W2SSe3 (P3m1), +1% uniaxial strain along [1-100], other dimensions held | HSE06@PBE | calculated band gap: 1.22 eV
LuAgSe2 (P212121), +2.4% uniaxial strain along [100], other dimensions held | PBEsol | calculated band gap: 1.05 eV
HfTaTi2Si4 (Pmm2), at 9 GPa | PBE | calculated band gap: 0.00 eV
wurtzite ZnS (P63mc), started as wurtzite | PBE0@PBE | calculated band gap: 3.97 eV [lab value: band gap = 3.91 eV (2H, 2 K, gap at Gamma)]
hexagonal ordered Ba0.5Sr0.5MnO3 (P-6m2, #187), +2.4% [1-100] uniaxial strain | PBE0 (remark: not the ground state) | calculated band gap: 3.47 eV
Sn2S3Se (P3m1), +1% biaxial strain in the (0001) plane | PBE+D3(BJ) | calculated band gap: 0.36 eV
NaH (Fm-3m) | HSE03 | calculated band gap: 4.63 eV
w-BN (P63mc, #186), -0.75% (0001) biaxial strain | mBJ | calculated band gap: 6.66 eV [lab value: unstrained BN (adamantine): band gap = 6.5 eV (300 K)]